Computed values

α-cristobalite SiO2(101) slab bearing 4.9 single silanols (≡Si-OH) per square nanometer of surface, band of the C-H stretch of CH bonded to two C and Ir (4 modes per cell) at the reacting site after the step O-H* + Ir(MeCp)(chd) → O-Ir(chd)* + MeCpH (chd = 1,3-cyclohexadiene), 1.6 nm² cell
functional: r2SCAN+rVV10
remark: such values missed their lab check in r2SCAN+rVV10; the product may have lower forms
intensity-weighted harmonic frequency ΣI_iω_i/ΣI_i: 3146 cm-1
Morse estimate of the anharmonic vibrational wave number: 3017 cm-1
harmonic freq. (deuterated, H → D): 2326 cm-1

tetragonal SrTiO3, vacancy–H defect pair (V_O–H_i), charge +1, Cs but nearly C2v symmetry, local vibrational mode: the 2nd highest of 3, a bend or wag of H across its bonds to Ti and Ti
functional: HSE06 at r2SCAN's lattice
remark: the perfect host has unstable modes in r2SCAN; the H fills the vacancy; may lie within the host's longitudinal optical band
ω_harm (70-site cell, 1 k-point): 862 cm-1